First-principles data

1. trirutile WCr2O6, no spin: GGA-PBE density of states within about 0.4 eV of the Fermi level 0.697 states/eV per atom
2. bcc elemental antimony: GGA-PBE (remark: doubtful) density of states within about 0.4 eV of the Fermi level 0.592 states/eV per atom
3. Ge3N2P2 (Pm, No. 6): r²SCAN density of states within about 0.4 eV of the Fermi level 0.100 states/eV per atom
4. PdNiCoWSi8 (R3m, No. 160): GGA-PBEsol density of states within about 0.4 eV of the Fermi level 0.304 states/eV per atom
5. AuFeOS (Cmme): DFT-LDA density of states within about 0.4 eV of the Fermi level 0.678 states/eV per atom, largest spin moment on one atom 3.346 μB
6. Pd3Bi2Se2 (C2/m), +3% biaxial strain in the (010) plane: GGA-PBEsol density of states within about 0.4 eV of the Fermi level 0.329 states/eV per atom, energy relative to the unstrained cell 10.48 meV/atom, mean in-plane stress, positive in tension 2.622 GPa
7. silver orthoarsenate (P-43n, No. 218), on the lattice of Ag3PO4: GGA-PBE (remark: doubtful) density of states within about 0.4 eV of the Fermi level 0.084 states/eV per atom
8. V2Nb3TaN6 (P3m1, No. 156): SCAN density of states within about 0.4 eV of the Fermi level 0.144 states/eV per atom